DFT results

[DFT (r2SCAN)] CaZn4 in I4/mmm: electric field gradient V_zz at Ca = 1.02 ×10²¹ V/m², EFG asymmetry parameter η at the Ca site = 0.00, magnitude of e²qQ/h at the Ca site = 1.01 MHz, highest-frequency Ca NQR line = 0.216 MHz
[r²SCAN+U] Ag2CrH2F8 in C2/m: electric field gradient V_zz at Ag = -9.51 ×10²¹ V/m², EFG asymmetry parameter η at the Ag site = 0.74, electric field gradient V_zz at Cr = 3.22 ×10²¹ V/m², EFG asymmetry parameter η at the Cr site = 0.24, magnitude of e²qQ/h at the Cr site = 11.7 MHz, highest-frequency Cr NQR line = 5.89 MHz
[DFT (r2SCAN)] La2PdSn8 in P4/mmm: electric field gradient V_zz at La = 1.33 ×10²¹ V/m², EFG asymmetry parameter η at the La site = 0.00, magnitude of e²qQ/h at the La site = 6.62 MHz, highest-frequency La NQR line = 1.42 MHz
[r²SCAN+rVV10] C10H15NO3 in P21: electric field gradient V_zz at N = -7.31 ×10²¹ V/m², EFG asymmetry parameter η at the N site = 0.05, magnitude of e²qQ/h at the N site = 3.61 MHz, highest-frequency N NQR line = 2.76 MHz
[DFT (r2SCAN)] CaNiAsH2 in P63/mmc: electric field gradient V_zz at Ca = 0.44 ×10²¹ V/m², EFG asymmetry parameter η at the Ca site = 0.00, magnitude of e²qQ/h at the Ca site = 0.435 MHz, highest-frequency Ca NQR line = 0.093 MHz, electric field gradient V_zz at Ni = 1.94 ×10²¹ V/m², EFG asymmetry parameter η at the Ni site = 0.00
[r²SCAN+rVV10] CsHg3Cl7 in C2/m: electric field gradient V_zz at Cs = -12.1 ×10²¹ V/m², EFG asymmetry parameter η at the Cs site = 0.03, magnitude of e²qQ/h at the Cs site = 1.00 MHz, highest-frequency Cs NQR line = 0.215 MHz
[r²SCAN+rVV10] KCuInCl5 in C2/c: electric field gradient V_zz at K = 2.30 ×10²¹ V/m², EFG asymmetry parameter η at the K site = 0.30, magnitude of e²qQ/h at the K site = 3.35 MHz, highest-frequency K NQR line = 1.70 MHz, electric field gradient V_zz at Cu = 0.89 ×10²¹ V/m², EFG asymmetry parameter η at the Cu site = 0.84
[DFT (r2SCAN)] Mg3Rh2Ga2 in R-3m: electric field gradient V_zz at Rh = 2.23 ×10²¹ V/m², EFG asymmetry parameter η at the Rh site = 0.00, electric field gradient V_zz at Ga = 9.13 ×10²¹ V/m², EFG asymmetry parameter η at the Ga site = 0.00, magnitude of e²qQ/h at the Ga site = 37.8 MHz, highest-frequency Ga NQR line = 18.9 MHz
[DFT (r2SCAN)] Sr2ZnTaO6 in C2/m: electric field gradient V_zz at Sr = -2.40 ×10²¹ V/m², EFG asymmetry parameter η at the Sr site = 0.51, magnitude of e²qQ/h at the Sr site = 17.7 MHz, highest-frequency Sr NQR line = 2.89 MHz, electric field gradient V_zz at Zn = 0.26 ×10²¹ V/m², EFG asymmetry parameter η at the Zn site = 0.58
[DFT (r2SCAN)] Mg5In4 in I4/mmm: electric field gradient V_zz at In = -3.61 ×10²¹ V/m², EFG asymmetry parameter η at the In site = 0.82, magnitude of e²qQ/h at the In site = 67.3 MHz, highest-frequency In NQR line = 10.6 MHz
[DFT (r2SCAN)] VFeGe in C2/m: electric field gradient V_zz at Fe = 3.44 ×10²¹ V/m², EFG asymmetry parameter η at the Fe site = 0.64, electric field gradient V_zz at Ge = 6.33 ×10²¹ V/m², EFG asymmetry parameter η at the Ge site = 0.26, magnitude of e²qQ/h at the Ge site = 30.0 MHz, highest-frequency Ge NQR line = 4.97 MHz
[r²SCAN+rVV10] Cs2Cd2Se2S in C2/m: electric field gradient V_zz at Se = -9.43 ×10²¹ V/m², EFG asymmetry parameter η at the Se site = 0.81, electric field gradient V_zz at S = 13.8 ×10²¹ V/m², EFG asymmetry parameter η at the S site = 0.14, magnitude of e²qQ/h at the S site = 23.1 MHz, highest-frequency S NQR line = 11.6 MHz
[DFT (r2SCAN)] Y5In2O in Pnma: electric field gradient V_zz at O = 1.33 ×10²¹ V/m², EFG asymmetry parameter η at the O site = 0.31, magnitude of e²qQ/h at the O site = 0.826 MHz, highest-frequency O NQR line = 0.243 MHz
[r²SCAN+rVV10] In2GaAs3 in I-4m2: electric field gradient V_zz at In = -1.90 ×10²¹ V/m², EFG asymmetry parameter η at the In site = 0.56, magnitude of e²qQ/h at the In site = 35.4 MHz, highest-frequency In NQR line = 5.75 MHz, electric field gradient V_zz at Ga = 1.84 ×10²¹ V/m², EFG asymmetry parameter η at the Ga site = 0.00
[DFT (r2SCAN)] MgPd5Au6 in Immm: electric field gradient V_zz at Mg = 0.44 ×10²¹ V/m², EFG asymmetry parameter η at the Mg site = 0.41, magnitude of e²qQ/h at the Mg site = 2.10 MHz, highest-frequency Mg NQR line = 0.612 MHz
[DFT (r2SCAN)] Mo5Sb4 in I4/m: electric field gradient V_zz at Sb = -19.3 ×10²¹ V/m², EFG asymmetry parameter η at the Sb site = 0.35, magnitude of e²qQ/h at the Sb site = 254 MHz, highest-frequency Sb NQR line = 74.4 MHz